Compound; Space group; System; Functional; Remark; Result
LaOsGe3; I4mm; (100) surface, 4.4 Å film; r²SCAN; -; surface energy σ 1.2 J m⁻²
Sc4Ru2GaSn; R-3m, #166; Cd_Ga defect, 1 in 4; rev-vdW-DF2; doubtful: it includes the strain energy of another functional's geometry; ΔE_sub 0.9 eV